We ran DFT-r2SCAN on Cu$_4$ScInAl$_2$S$_4$Se$_4$ (space group C2) (under biaxial strain of +2% in the (100) plane) and found that its distance from Al to its farthest first-shell neighbor is 2.407 Å and its strain along the (100) plane normal is -1.790 %. We ran DFT-PBEsol on Ti2CrCoPt2Al2 (space group Pmmm) and found that its distance from Al to its farthest first-shell neighbor is 3.107 Å. When Ti$_5$Ni$_3$Pd$_3$Al (space group Imm2) (9 GPa) is calculated with DFT-r2SCAN, the distance from Al to its farthest first-shell neighbor is 2.540 Å and the ΔV/V$_0$ is -4.939 %. We ran DFT-r2SCAN on Al$_4$Se$_4$TeS (space group Pmm2) (under biaxial strain of +3% in the (100) plane) and found that its distance from Al to its farthest first-shell neighbor is 2.569 Å and its strain along the (100) plane normal is -0.896 %. When La$_2$Cu$_2$AlGa$_5$ (space group Amm2) (uniaxial strain ε = -2.4% along [001]) is calculated with DFT-r2SCAN, the distance from Al to its farthest first-shell neighbor is 2.657 Å and the mean strain normal to the load axis is 0.956 %. When TiTaCo2Al4 (space group Pmm2) is calculated with DFT-r2SCAN, the distance from Al to its farthest first-shell neighbor is 3.012 Å. When Ag$_3$Au$_5$Al$_6$ (space group Amm2) (10 GPa) is calculated with DFT-r2SCAN, the distance from Al to its farthest first-shell neighbor is 3.347 Å and the ΔV/V$_0$ is -6.885 %. When Ni$_4$Ru$_3$Al (space group Pmmm) (under biaxial strain of +1.5% in the (001) plane) is calculated with DFT-r2SCAN, the distance from Al to its farthest first-shell neighbor is 2.611 Å and the strain along the (001) plane normal is -1.847 %. We ran DFT-r2SCAN on In$_2$Al$_2$NAs$_3$ (space group Pmm2) and found that its distance from Al to its farthest first-shell neighbor is 1.903 Å. When Al$_4$InP$_2$Sb$_3$ (space group Imm2) (uniaxial strain ε = -0.75% along [001]) is calculated with DFT-HSE06, the distance from Al to its farthest first-shell neighbor is 2.673 Å and the mean strain normal to the load axis is 0.247 %. When Ga$_2$Al$_4$N$_3$P$_3$ (space group Cm) (under biaxial strain of -1% in the (100) plane) is calculated with DFT-HSE06, the distance from Al to its farthest first-shell neighbor is 1.989 Å and the strain along the (100) plane normal is 0.723 %. We ran DFT-r2SCAN on La$_2$AlSi (space group Amm2) and found that its distance from Al to its farthest first-shell neighbor is 2.631 Å. When V$_2$Al$_5$Fe (space group Cmmm) (2.5 GPa) is calculated with DFT-PBEsol, the distance from Al to its farthest first-shell neighbor is 2.743 Å and the ΔV/V$_0$ is -1.848 %. When InAlPSb (space group P2$_1$/m) (under biaxial strain of +1% in the (001) plane) is calculated with DFT-r2SCAN, the distance from Al to its farthest first-shell neighbor is 2.556 Å and the strain along the (001) plane normal is -0.857 %. We ran DFT-r2SCAN on TiNbAl6 (space group Cmme) and found that its distance from Al to its farthest first-shell neighbor is 2.882 Å. We ran DFT-HSE06 on In$_3$GaAl$_6$As$_6$Sb$_4$ (space group C2) (uniaxial strain ε = -1% along [100]) and found that its distance from Al to its farthest first-shell neighbor is 2.647 Å and its mean strain normal to the load axis is 0.359 %. When HfZr$_2$CoNi$_2$Al$_3$ (space group Amm2) (under biaxial strain of +2% in the (001) plane) is calculated with DFT-r2SCAN, the distance from Al to its farthest first-shell neighbor is 3.047 Å and the strain along the (001) plane normal is -1.864 %. We ran DFT-PBEsol on Fe$_{14}$AlSn (space group Cmmm) (under biaxial strain of +1% in the (010) plane) and found that its distance from Al to its farthest first-shell neighbor is 2.937 Å and its strain along the (010) plane normal is -0.664 %. When Ga$_3$Al$_5$As$_8$ (space group Cm) (uniaxial strain ε = +0.75% along [001]) is calculated with DFT-r2SCAN, the distance from Al to its farthest first-shell neighbor is 2.465 Å. When CuAgAl2Te4 (space group P1) is calculated with DFT-HSE06, the distance from Al to its farthest first-shell neighbor is 2.825 Å. When Al3GaP4S12Se4 (space group P1) (+1% biaxial strain in the (001) plane) is calculated with DFT-r2SCAN, the distance from Al to its farthest first-shell neighbor is 2.399 Å and the strain along the (001) plane normal is -0.780 %. We ran DFT-HSE06 on In2GaAlN4 (space group Imm2) (+1% biaxial strain in the (001) plane) and found that its distance from Al to its farthest first-shell neighbor is 1.944 Å and its strain along the (001) plane normal is -1.233 %. We ran DFT-r2SCAN on TiTaPt2AlCu3 (space group Pmm2) and found that its distance from Al to its farthest first-shell neighbor is 2.799 Å. We ran DFT-HSE06 on In$_3$AlSbP$_2$As (space group Ima2) (under biaxial strain of +1% in the (001) plane) and found that its distance from Al to its farthest first-shell neighbor is 2.640 Å and its strain along the (001) plane normal is -1.044 %.